Calculated properties

crystal; space group; theory; energy of mixing ΔE_mix (reference states: Mg4Rh2IrAu and Mg4Ru2IrAu, both in space group R-3m) [meV/atom]
Mg8Ru3RhIr2Au2; Pm; DFT-PBEsol; 0.196